## Cl<sub>9</sub>Cs<sub>3</sub>Nb<sub>2</sub>(10-11) surface [No. 194], terminated by Cl over Cs
r2SCAN+rVV10 results
Δz of surface Cl (positive away from the slab center): -0.06 Å

## (10-11)-oriented lithium nitrate surface [#167], top layer half a layer of LiO<sub>2</sub>, then NO
r2SCAN meta-GGA results
Δz of surface Li (positive away from the slab center): -0.29 Å

## Cu<sub>6</sub>S<sub>4</sub>Tl(103) surface [No. 139], terminated by a half layer of Tl over Cu
r2SCAN meta-GGA results
Δz of surface Tl (positive away from the slab center): -0.13 Å

## Gd2CuO4 [Cmce], (100) surface, ending in half a plane of CuO2 over Gd
r2SCAN meta-GGA results
Δz of surface Cu (positive away from the slab center): -0.05 Å
Δz of surface O (positive away from the slab center): -0.35 Å

## Bi3ScSe6 [P21/m], (10-1) surface, ending in Bi (out of BiSe) over Se (out of BiSe) and Se
r2SCAN+rVV10 results
Δz of surface Bi (positive away from the slab center): 0.04 Å

## DyCuSi [P63/mmc], (10-12) surface, ending in CuSi over 2 Dy
r2SCAN meta-GGA results
Δz of surface Cu (positive away from the slab center): -0.80 Å
Δz of surface Si (positive away from the slab center): -0.34 Å

## Na<sub>2</sub>O<sub>7</sub>S<sub>2</sub>(100) surface [No. 2], terminated by O over NaO
r2SCAN meta-GGA results
Δz of surface O (positive away from the slab center): 0.08 Å

## CuNi<sub>2</sub>Zn<sub>3</sub>(100) surface [No. 123], terminated by a half layer of Ni<sub>2</sub>Cu over 3 Zn
r2SCAN meta-GGA results
Δz of surface Ni (positive away from the slab center): -0.30 Å
Δz of surface Cu (positive away from the slab center): -0.30 Å

## AlCrS<sub>4</sub>Zn(110) surface [No. 74], terminated by a half layer of Zn over 2 S
r2SCAN meta-GGA results
Δz of surface Zn (positive away from the slab center): -1.36 Å

## Mg8Rh2Pd [C2/m], (112) surface, ending in Mg over Mg6Rh2Pd
r2SCAN meta-GGA results
Δz of surface Mg (positive away from the slab center): -0.18 Å

## BaPdS<sub>2</sub>(130) surface [No. 63], terminated by S over BaS
r2SCAN+rVV10 results
Δz of surface S (positive away from the slab center): -0.10 Å

## CCaO<sub>3</sub>(001) surface [No. 2], terminated by O over O and CaC
r2SCAN meta-GGA results
Δz of surface O (positive away from the slab center): -0.27 Å

## C<sub>8</sub>H<sub>10</sub>BaN<sub>2</sub>O<sub>7</sub>(11-1) surface [No. 15], terminated by H<sub>2</sub>O (out of CH<sub>4</sub>O<sub>2</sub>N) over CH, C (out of CO), O (out of CO), H, BaCO, CH<sub>2</sub>ON (out of CH<sub>4</sub>O<sub>2</sub>N) and CON
r2SCAN+rVV10 results
Δz of surface H (positive away from the slab center): 0.16 Å
Δz of surface O (positive away from the slab center): -0.08 Å

## half-Heusler AlLiSi(110) surface, terminated by AlLiSi over AlLiSi
r2SCAN meta-GGA results
Δz of surface Li (positive away from the slab center): 0.34 Å
Δz of surface Al (positive away from the slab center): -0.45 Å
Δz of surface Si (positive away from the slab center): 0.07 Å

## Na2ZnV2O7 [P-421m], (101) surface, ending in O (out of 3 O) over Na, 2 O (out of 3 O) and V
r2SCAN meta-GGA results
Δz of surface O (positive away from the slab center): 0.00 Å

## fergusonite GdO<sub>4</sub>Ta(11-1) surface [No. 15], terminated by O over Gd
r2SCAN meta-GGA results
Δz of surface O (positive away from the slab center): 0.03 Å

## C<sub>2</sub>MoU(001) surface [No. 62], terminated by C over U
r2SCAN meta-GGA results
Δz of surface C (positive away from the slab center): -0.32 Å

## CrNa<sub>2</sub>O<sub>4</sub>(010) surface [No. 63], terminated by a half layer of O over Na
r2SCAN meta-GGA results
Δz of surface O (positive away from the slab center): -0.12 Å

## Ag2SnTe2S [Cmc21], (100) surface, ending in Te over Ag
r2SCAN+rVV10 results
Δz of surface Te (positive away from the slab center): 0.05 Å

## Ca<sub>4</sub>N<sub>4</sub>Si(10-1) surface [No. 14], terminated by Si over N
r2SCAN meta-GGA results
Δz of surface Si (positive away from the slab center): -0.47 Å

## NW<sub>2</sub>(10-10) surface [No. 194], terminated by NW2 over NW2
r2SCAN meta-GGA results
Δz of surface W (positive away from the slab center): -0.15 Å
Δz of surface N (positive away from the slab center): -0.13 Å

## AuS<sub>5</sub>Y<sub>6</sub>(131) surface [No. 12], terminated by AuS5Y6 over AuS5Y6
r2SCAN meta-GGA results
Δz of surface Y (positive away from the slab center): -0.14 Å
Δz of surface S (positive away from the slab center): 0.09 Å
Δz of surface Au (positive away from the slab center): 0.08 Å

## Sr3Ga2As4 [C2/c], (110) surface, ending in As over Ga
r2SCAN+rVV10 results
Δz of surface As (positive away from the slab center): 0.18 Å

## AgCaO<sub>4</sub>P(112) surface [No. 63], terminated by O over O
r2SCAN meta-GGA results
Δz of surface O (positive away from the slab center): -0.53 Å